First-principles data

At the rev-vdW-DF2 level, hafnium disulphide in R-3m (uniaxially strained by +1% along [0001]) shows a volume of 22.9 Å³ per atom. At the Stillinger-Weber (force field) level, Zn2Cd3SSe4 in Imm2 shows a volume of 25.1 Å³ per atom. At the DFT (PBEsol) level, GaAl2N3 in I4/mmm (+1.6% equibiaxial strain in (001)) shows a volume of 8.8 Å³ per atom. At the PET-OMat-S (machine-learned potential) level, PtRuNi2Si2 in P4mm shows a volume of 12.6 Å³ per atom. At the HSE06 hybrid DFT level, AuGeTe4 in C2/m (+2.4% equibiaxial strain in (010)) shows a volume of 27.8 Å³ per atom. According to DFT (PBEsol), BaYCuSe3 in Cmcm (-3% equibiaxial strain in (001)) has a volume of 23.7 Å³ per atom. At the r2SCAN meta-GGA level, IrCu3 in Pmmm shows a volume of 12.3 Å³ per atom. According to HSE06 hybrid DFT, Si2CGe in Fmm2 (-2.4% uniaxial strain along [001]) has a volume of 16.1 Å³ per atom. At the r2SCAN meta-GGA level, Ga4AlN5 in R3m shows a volume of 11.2 Å³ per atom. According to HSE06 hybrid DFT, GaAl2BP4 in Pm has a volume of 18.0 Å³ per atom. According to DFT (PBEsol), InGaAlP3 in P3m1 (+1.5% equibiaxial strain in (0001)) has a volume of 22.4 Å³ per atom. At the HSE06 hybrid DFT level, InTeS in Cmcm shows a volume of 26.5 Å³ per atom.